{"formula": "non-crystalline In-Zn oxide of metal composition In:Zn = 5:1", "case": "O atom (of a hydroxyl; neighbours In at 2.25 Å (which has 6 O), In at 2.25 Å (6 O), In at 2.45 Å (5 O); H at 0.987 Å; 0.99 Å from the defect) at an O vacancy holding two H (charge +2; as one H on metal and a hydroxyl; the missing O was bonded to 3 In; nearest metals In at 2.1 Å, In at 2.1 Å, In at 2.3 Å, In at 3.4 Å and In at 3.6 Å)", "xc": "LAK ΔSCF on r2SCAN geometries", "remark": "a learned potential made the glass; includes a lasting rearrangement of the glass; without the cell's charged background, about 0.2 eV higher per unit of positive charge", "O 1s core-level binding energy shift relative to the O average in the defect-free film [eV]": 1.39}
{"formula": "α-cristobalite SiO₂(101) surface with 4.9 single silanol groups per nm²", "case": "Cl atom (in C4H9Cl2HfO; bonded to Hf; one of 2 alike) of the adsorbed product of the step O-HfCl3* + tBuOH → O-HfCl2(OtBu)* + HCl (earlier: HfCl4 binds at O-H and loses Cl as HCl), coverage = 0.61/nm2", "xc": "r2SCAN ΔSCF on r2SCAN+rVV10 geometries", "remark": "not checked against measurements; the product may have lower forms", "Cl 2p3/2 binding energy minus that of Cl bonded to Hf in gaseous HfCl₄ [eV]": -1.76, "initial-state contribution to the Cl 2p3/2 core-level shift relative to Cl bonded to Hf in gas-phase HfCl₄ [eV]": -1.15, "final-state contribution to the Cl 2p3/2 core-level shift relative to Cl bonded to Hf in gas-phase HfCl₄ [eV]": -0.61}
{"formula": "B–O cleavage of [B(OH)₃-OSiH₃]⁻(aq) by HF₂⁻(aq) (borosilicate glass cluster model)", "case": "dissociative route in 1 M etchant with 3 extra explicit solvent waters", "xc": "LC-ωPBE-D3(BJ)/SMD//B3LYP-D4", "remark": "this method missed its lab check; continuum solvation is poor at so high a charge", "G(reactant complex) − G(separated reactants) at 25 °C [kJ/mol]": 21.7, "Gibbs energy of the first transition state relative to the separated reactants (B-O breaks and H transfer, 25 °C) [kJ/mol]": 47.4, "Gibbs free energy of the intermediate (bond cleaved, nothing in its place) relative to the separated reactants at 25 °C [kJ/mol]": 6.0, "ΔG‡(TS2) with respect to the separated reactants for B–F bond formation at 25 °C [kJ/mol]": 41.3, "ΔG of the product complex vs. separated reactants (25 °C) [kJ/mol]": 10.4}
{"formula": "freestanding ZrO₂ membrane with (1̄11) faces and 6 cation layers, derived from the monoclinic P21/c polymorph", "case": "2 Zr replaced by Al in the middle of the film, with 1 O vacancy, per 44 Å² cell, no adsorbates", "xc": "r2SCAN+rVV10", "remark": "not checked against measurements; the doped film is only metastable", "solution energy relative to corundum and monoclinic ZrO₂ [eV per Al]": 1.571, "magnitude of the change in the vacuum-level step ΔE_vac due to doping [eV]": 0.05}
{"formula": "gaseous BMe2(NCO)", "case": "name: (isocyanato)dimethylborane", "xc": "ωB97M-V//ωB97X-D3(BJ)", "change in cation energy upon geometry optimization from the neutral structure [eV]": -0.41}
{"formula": "AsIn", "sg": "F4̄3m", "case": "extrinsic stacking fault on (111)", "xc": "r2SCAN meta-GGA", "remark": "not checked against measurements", "planar fault energy [mJ/m²]": 29.2, "unrelaxed fault energy [mJ/m²]": 29.8}
{"formula": "In-doped ZnO (P63mc, 6.25% of Zn sites substituted, 2.6×10²¹ cm⁻³)", "case": "periodically doped with neutral impurities, r2SCAN cell parameters from before doping, excluding SOC", "xc": "HSE06 on r2SCAN geometries", "remark": "not checked against measurements", "number of free electrons per dopant atom": 1, "calculated forbidden energy gap of the dopant-free host [eV]": 2.514}
{"formula": "H-doped ZnO (P63mc, 2.78% of O sites substituted, 1.2×10²¹ cm⁻³)", "case": "ordered neutral dopants, r2SCAN lattice parameters of the pristine host, site symmetry 3m, spin-orbit coupling neglected", "xc": "r2SCAN meta-GGA", "remark": "not checked against measurements; another form is close in energy, and other methods may prefer it", "VBM shift upon doping, with host-core alignment [eV]": -0.034, "valence-band-edge spectral weight after doping [%]": 88, "atom-projected weight of H at the valence band edge E_V [%]": 0.0, "energy shift of the bottom of the conduction band on doping, with the cores of the host atoms lined up [eV]": 0.181, "retained spectral weight at the conduction band minimum (CBM) [%]": 94, "H contribution to the conduction band minimum [%]": 2.6}
{"formula": "P21/c ZrO₂ with 6.25% of the cations replaced by Sm, charge-balanced by O vacancies at 1.56% site concentration", "case": "zero external stress, random alloy modelled by one Zr₃₀Sm₂O₆₃ SQS", "xc": "r2SCAN+rVV10", "average Bader charge of Sm [e]": 2.20, "average Bader charge of Zr [e]": 2.68, "average Bader charge of O [e]": -1.35}
{"formula": "w-Al₀.₈₃Sc₀.₁₇N:La with La at 2.08% of cation sites", "case": "zero external stress, random alloy modelled by one Al₃₉Sc₈LaN₄₈ SQS, no domain walls", "xc": "GGA-PBEsol", "remark": "not checked against measurements", "stiffness tensor element c11 [GPa]": 314, "stiffness tensor element c12 [GPa]": 139, "stiffness tensor element c13 [GPa]": 122, "stiffness tensor element c33 [GPa]": 255, "stiffness tensor element c44 [GPa]": 93}
{"formula": "a 3-layer stack of GaS in AbbA CaaC AbbA stacking", "case": "sites lettered from the bottom, anions in capitals", "xc": "r2SCAN+rVV10", "remark": "not checked against measurements", "interlayer binding energy per unit area per interface [meV/Å²]": 15.46, "potential step (top vacuum minus bottom vacuum) [mV]": 0.0, "out-of-plane dipole moment per unit area P_2D (positive upward) [pC/m]": 0.000}
{"formula": "hydrogen interstitial defect in a-In-Ga-O, In/Ga = 1/5", "case": "sample #2, 180 atoms", "xc": "DD-PBE0 + transition-state theory with r2SCAN prefactors", "remark": "a learned potential made the glass; the activation energy is too high, to judge by measurements", "log10 diffusion coefficient (cm²/s) of the defect with charge +1 at T = 100 °C": -19.0, "log10 diffusion coefficient (cm²/s) of the defect with charge +1 at T = 200 °C": -15.5, "log10 diffusion coefficient (cm²/s) of the defect with charge +1 at T = 300 °C": -13.3, "log10 diffusion coefficient (cm²/s) of the defect with charge +1 at T = 400 °C": -11.7}
{"formula": "GaInO₄Zn", "sg": "P2/m", "case": "(Li_Zn–Vac_O) defect complex, cation-ordered cell, minimum-energy defect configuration for every charge state", "xc": "r2SCAN meta-GGA", "remark": "not checked against measurements", "relaxation volume in charge state -1 with the Fermi level at the valence band maximum [Å³]": -4.0, "relaxation volume in charge state -1 with the Fermi level at the conduction band minimum [Å³]": -7.2, "rate of change of the formation energy with equibiaxial tensile strain in (001), charge -1, Fermi level at the top of the valence band [meV/%]": -5, "dE_f/dε (uniaxial stress ∥ [100], tensile ε > 0, q = -1, E_F = E_VBM) [meV/%]": 15}
{"formula": "Al-substituted In₂O₃ (Ia-3, 1.56% of In atoms replaced, dopant density 4.8×10²⁰ cm⁻³)", "case": "r2SCAN cell dimensions of the dopant-free crystal, periodic neutral dopants on 6-coordinate sites with O ligands, local point group -3, spin-orbit effects excluded", "xc": "LAK on r2SCAN geometries", "remark": "not checked against measurements; another form is close in energy, and other methods may prefer it", "cell volume times rms matrix element of the dopant potential between conduction states separated by 0.54 Å⁻¹ and lying 0.99 eV from the band edge [eV Å³]": 38}
{"formula": "aqueous conversion of [Ti(OH)₄(H₂O)₂] and C₁₀H₁₆N₂O₈ into [Ti(C₁₀H₁₂N₂O₈)(H₂O)] with elimination of 5 H₂O", "case": "ligand, in any protonation state: ethylenediaminetetraacetate", "xc": "LC-ωPBE-D3(BJ)/SMD//B3LYP-D4 with no outer waters", "remark": "not checked against measurements, and ωB97M-V/SMD's mean absolute error on binding constants is 8.1 log units", "log K value for the reaction at 25 °C": 30.3}
{"formula": "gaseous BCl2(NHMe)", "case": "name: dichloro(methylamino)borane", "xc": "PBE0-D3(BJ)//ωB97X-D3(BJ)", "remark": "not checked against measurements; the ion is at best metastable; a dipole-bound anion wouldn't show in this basis", "adiabatic electron affinity (EA_a) [eV]": -0.57}
{"formula": "m-phase ZrO₂ (P21/c) containing gadolinium at 12.5% and tantalum at 12.5% of all cations", "case": "zero external stress, random alloy modelled by one Zr₂₄Gd₄Ta₄O₆₄ SQS", "xc": "HSE06 on r2SCAN+rVV10 geometries", "remark": "not checked against measurements", "energy relative to the polar o-phase (Pca2_1) [meV per formula unit]": -35.5}
{"formula": "Si", "case": "Pd_Si center, charge +1, spin 1/2, about C3v symmetry, nucleus: Pd with 4 Si at 2.38 to 2.40 Å, part of the defect, 2.4 Å from the atom with the most spin", "xc": "HSE06 hybrid DFT", "remark": "transition-metal guests' couplings missed their lab check; the orbital term is left out, and may be large", "isotropic ¹⁰⁵Pd hyperfine coupling a [MHz]": -2.29, "dipolar ¹⁰⁵Pd hyperfine coupling constant T (A∥ = A_iso + 2T) [MHz]": -24.3}
{"formula": "bare Mo(110)", "case": "reaction GaMe3 → C3H8Ga* + H* (by C-H scission; GaMe3 = trimethylgallium) at a full inhibitor layer of butanethiol (bound by BuSH → C4H9S* + ½ H2; 5.9 per nm²), 1.54 nm² cell", "xc": "r2SCAN+rVV10", "remark": "not checked against measurements; an unconfirmed saddle", "TS energy relative to separated reactants [eV]": 1.94, "activation barrier from the adsorbed state [eV]": 2.35, "transition-state energy difference between the inhibited and uninhibited surfaces (inhibited − uninhibited, each at its best site) [eV]": 3.45}
{"formula": "Hg₁₁K₃", "sg": "Immm", "case": "r2SCAN-relaxed structure, a < b < c", "xc": "PBEsol + Boltzmann transport with a constant mean free path", "remark": "not checked against measurements", "transverse orbital magnetoresistance Δρ/ρ at Bλ = 100 T nm (averaged over three axes) [%]": 7.3, "transverse orbital magnetoresistance Δρ/ρ at Bλ = 1000 T nm (averaged over three axes) [%]": 140, "orbital Δρ_∥/ρ_0 averaged over three axes at Bℓ = 100 T·nm [%]": 3.9, "orbital Δρ_∥/ρ_0 averaged over three axes at Bℓ = 1000 T·nm [%]": 45}
{"formula": "the gas-phase reaction Al(Me-amd)(CH3)2 → Al(Me-amd) + C2H6", "case": "Me-amd: N,N'-dimethylacetamidinate", "xc": "PBE0-D3(BJ)", "remark": "not checked against measurements", "reaction enthalpy at 298 K [kJ/mol]": 183.8, "reaction entropy at 298 K and 1 bar [J/(mol K)]": 144}
{"formula": "(100)-oriented TiO₂/GeO₂ superlattice in the rutile structure", "case": "3/3 cation-layer period, stress-free, P2/m symmetry, axes of the parent rutile cell", "xc": "DFT-LDA", "remark": "the same calculation in PBEsol on the r2SCAN+rVV10 structure missed its lab check", "ε_∞,aa": 5.48, "high-frequency dielectric constant along b": 5.68, "high-frequency dielectric constant along c": 6.76}
{"formula": "dissociative electron capture by gaseous H₂O₂ to give HO₂ + H⁻", "case": "parent molecule: hydrogen peroxide", "xc": "PBE0-D3(BJ)//ωB97X-D3(BJ)", "remark": "not checked against measurements", "minimum energy thermochemically required for the reaction at 0 K [eV]": 2.82}
{"formula": "cyclo[C(CH₂CH₃)(SiCl)CHCHCHCH]* dissociation to (EtCp)* and SiCl* over Si-terminated IrSi(011) (indexed with b < a < c)", "xc": "optB88-vdW//rev-vdW-DF2", "remark": "the same calculation in rev-vdW-DF2 missed its lab check", "forward barrier E_a,fwd, referenced to the adsorbed reactant [eV]": 0.58}